Computed values

Within DFT (PBEsol), La2Zr2O5Te2 (I4/mmm) (remark: without LO-TO splitting) is found to have a highest Γ-point phonon frequency of 800 cm⁻¹. Ta₂O₅ (C2/m) (at 9 GPa) was studied in DFT (PBEsol) (remark: without LO-TO splitting), where its highest Γ-point phonon frequency equals 1015 cm⁻¹. Within DFT (r2SCAN), D022 NbPd₃ (I4/mmm) (remark: without LO-TO splitting) is found to have a highest Γ-point phonon frequency of 207 cm⁻¹. Within DFT (PBEsol), Ag₅Al (P4/mmm) (-1.5% uniaxial strain along [100]) (remark: without LO-TO splitting) is found to have a highest Γ-point phonon frequency of 253 cm⁻¹. Within DFT (PBEsol), SrS₃ (Aea2) (remark: without LO-TO splitting) is found to have a highest Γ-point phonon frequency of 471 cm⁻¹. Within hybrid DFT (HSE06), TaCo₂B₂ (I4/mmm) (-2.25% biaxial strain in the (110) plane, other dimensions held) (remark: without LO-TO splitting) is found to have a highest Γ-point phonon frequency of 738 cm⁻¹. Within MACE-MPA-0 (machine-learned potential), PbCdSn2Te4 (P2/m) (remark: without LO-TO splitting) is found to have a highest Γ-point phonon frequency of 112 cm⁻¹. SnSi3 (Pmmn) (-0.75% biaxial strain in the (010) plane) was studied in DFT (r2SCAN) (remark: without LO-TO splitting), where its highest Γ-point phonon frequency equals 501 cm⁻¹.